Calculated properties

When orthorhombic CaPdBi (space group Pnma, #62) is calculated with r2SCAN meta-GGA, the interband ε2 (0.5 eV) is 27, the interband ε2 (0.75 eV) is 20, the interband ε2 (1 eV) is 20, the interband ε2 (1.25 eV) is 13, the interband ε2 (1.5 eV) is 7.8 and the interband ε2 (2 eV) is 9.3.